{"compound": "PtFe", "space_group": "I41/amd", "method": "LDA", "calculated band gap [eV]": 0.00, "experiment": "PtFe (P4/mmm): band gap 0 eV (metallic, no gap)"}
{"compound": "Al3GaIn2P6", "space_group": "P3m1, no. 156", "method": "PBE", "lowest optical phonon at the zone centre (negative if imaginary) [cm⁻¹]": 39.74}